bare tungsten(110), HfCl4 adsorbed on a full inhibitor layer of octylphosphonic acid (bound by OctPO3H2 → PC8H18O3* + ½ H2; 5.4 per nm²), less one molecule per cell,, surface cell area 1.48 nm²
functional: r2SCAN+rVV10
remark: not checked against measurements; the reference layer relaxed to a lower form
molecular adsorption energy (negative if bound): -0.39 eV

Si(110) surface with each topmost Si atom capped by one hydrogen atom, Ge2H6 adsorbed, surface cell area 1.25 nm²
functional: r2SCAN+rVV10
remark: not checked against measurements
molecular adsorption energy (negative if bound): -0.24 eV

β-Si3N4(0001) with Cl and NH coverages of 6.0 and 6.0 nm⁻², tetrakis(ethylmethylamido)hafnium adsorbed, surface cell area 1.50 nm²
functional: rev-vdW-DF2//r2SCAN+rVV10
remark: not checked against measurements
molecular adsorption energy (negative if bound): -0.59 eV

disordered RuO2 layer on Ru(0001), with 3.8 OH per nm² (a model of ruthenium's native oxide), MoO2Br2 adsorbed, surface cell area 1.57 nm²
functional: RPBE//r2SCAN+rVV10
remark: not checked against measurements; includes a change of the surface's moments; its electronic state is in doubt; one patch of a glass that a learned potential made; the adsorbed molecule has a nearly broken bond
molecular adsorption energy (negative if bound): -0.09 eV

rutile SnO2(110) with 4.7 nm⁻² terminal OH and 4.7 nm⁻² bridging OH, MoO2Cl2 adsorbed on a full inhibitor layer of (dimethylamino)trimethylsilane (bound by SiMe3(NMe2) + H* → SiC3H9* + C2H7N; 2.3 per nm²), less one molecule per cell,, surface cell area 1.29 nm²
functional: optB88-vdW//r2SCAN+rVV10
remark: not checked against measurements; sensitive to the slab's thickness
molecular adsorption energy (negative if bound): -0.84 eV

clean NiSi(010) (Pnma setting, b the shortest axis), tetrakis(dimethylamido)hafnium adsorbed, surface cell area 1.13 nm²
functional: optB88-vdW//r2SCAN+rVV10
remark: not checked against measurements; crowded by its periodic images; the slab has a lower form
molecular adsorption energy (negative if bound): -3.14 eV

amorphous SiO2 film surface with an areal OH density of 4.1/nm², MoCl5 adsorbed on a full inhibitor layer of benzoic acid (bound by PhCOOH + OH* → C7H5O2* + H2O; 3.4 per nm²), surface cell area 1.45 nm²
functional: rev-vdW-DF2//r2SCAN+rVV10
remark: not checked against measurements; one patch of a glass that a learned potential made; the slab has a lower form
molecular adsorption energy (negative if bound): -0.64 eV

clean (100)-oriented TiN surface, Mo(CO)6 adsorbed on a full inhibitor layer of bis(dimethylamino)dimethylsilane (bound by SiMe2(NMe2)2 → SiC4H12N* + C2H6N*; 1.1 per nm²), less one molecule per cell,, surface cell area 1.78 nm²
functional: r2SCAN+rVV10
remark: not checked against measurements; its electronic state is in doubt
molecular adsorption energy (negative if bound): -1.81 eV